Calculated properties

e + WF₅Cl → Cl + WF₅+ + 2e (dissociative ionization, gas phase) by r2SCAN-D4//ωB97X-D3(BJ) (remark: not checked against measurements) → thermochemical threshold at 0 K 12.37 eV
the gas-phase dissociative ionization e⁻ + Me2C=CH2 → CH3C(CH2)2⁺ + H + 2 e⁻, parent molecule: isobutene by PBE0-D3(BJ)//ωB97X-D3(BJ) → thermochemical threshold at 0 K 11.54 eV
gas-phase DEA pathway from InF(NH₂) to the fragment anion NH₂⁻ and its neutral counterpart InF by B2GP-PLYP-D3(BJ)//ωB97X-D3(BJ) (remark: not checked against measurements) → thermochemical threshold at 0 K 0.10 eV
gas-phase reaction e + NiFCl → NiCl + F⁺ + 2e by CCSD(T)//ωB97X-D3(BJ) (remark: not checked against measurements) → thermochemical threshold at 0 K 22.21 eV
gas-phase dissociative ionization e⁻ + ScEtCl2 → ScEtCl + Cl⁺ + 2 e⁻ by PBE0-D3(BJ)//ωB97X-D3(BJ) (remark: not checked against measurements) → thermochemical threshold at 0 K 18.31 eV
gas-phase dissociative ionization e⁻ + Co(CO)2(NO)(CNMe) → Co(CO)(NO)(CNMe) + CO⁺ + 2 e⁻, CNMe: methyl isocyanide by B2GP-PLYP-D3(BJ)//ωB97X-D3(BJ) (remark: not checked against measurements) → thermochemical threshold at 0 K 15.57 eV
gas-phase dissociative electron attachment e⁻ + TeCl(NEtMe) → TeCl + NEtMe⁻ by ωB97M-V//ωB97X-D3(BJ) (remark: not checked against measurements) → thermochemical threshold at 0 K 1.33 eV
gas-phase dissociative ionization e⁻ + SiMe3(NCO) → SiMe2(NCO) + CH3⁺ + 2 e⁻ by B2GP-PLYP-D3(BJ)//ωB97X-D3(BJ) (remark: not checked against measurements) → thermochemical threshold at 0 K 13.66 eV
gas-phase reaction e + MgCl(NH₂) → Mg(NH₂) + Cl⁺ + 2e by PBE0-D3(BJ)//ωB97X-D3(BJ) (remark: not checked against measurements) → thermochemical threshold at 0 K 17.69 eV
OH⁻ formation from gaseous TaO₂(OH) by electron-induced ion-pair dissociation, leaving TaO₂⁺ by CCSD(T)//ωB97X-D3(BJ) (remark: not checked against measurements) → thermochemical threshold at 0 K 11.69 eV
gas-phase dissociative ionization e⁻ + RhCp(CO)(CNMe) → RhCp(CNMe)⁺ + CO + 2 e⁻, CNMe: methyl isocyanide by r2SCAN-D4//ωB97X-D3(BJ) (remark: not checked against measurements) → thermochemical threshold at 0 K 8.59 eV
gas-phase dissociative electron attachment e⁻ + TeCl(NMe2) → TeCl⁻ + NMe2 by CCSD(T)//ωB97X-D3(BJ) (remark: not checked against measurements) → thermochemical threshold at 0 K -0.29 eV
gas-phase dissociative ionization e⁻ + Ti(MeCp)F3 → TiF3 + MeCp⁺ + 2 e⁻ by PBE0-D3(BJ)//ωB97X-D3(BJ) (remark: not checked against measurements; a ground state's spin is unsure) → thermochemical threshold at 0 K 10.96 eV
reaction ZnCl(OAc)(g) + e⁻ → ZnCl⁺(g) + OAc(g) + 2e⁻ by ωB97M-V//ωB97X-D3(BJ) (remark: not checked against measurements) → thermochemical threshold at 0 K 13.30 eV
gas-phase dissociative electron attachment e⁻ + P(OEt) → P + OEt⁻ by B2GP-PLYP-D3(BJ)//ωB97X-D3(BJ) (remark: not checked against measurements) → thermochemical threshold at 0 K 1.67 eV
gas-phase dissociative electron attachment e⁻ + MeC≡CMe → CH3CCCH2⁻ + H, parent molecule: 2-butyne by CCSD(T)//ωB97X-D3(BJ) (remark: not checked against measurements) → thermochemical threshold at 0 K 3.19 eV